Calculated properties

* CrBa5N5 in C2/m, #12, substitutional La impurity at the Ba site (La_Ba) (site 2 of 4), substituted fraction x = 1/20: optPBE-vdW theoretical largest energy gap near the Fermi level 0.325 eV, theoretical energy gap between occupied and unoccupied states 0.000 eV
* MgCd3Te4 in I-42m: BEEF-vdW theoretical largest energy gap near the Fermi level 1.141 eV, theoretical energy gap between occupied and unoccupied states 1.141 eV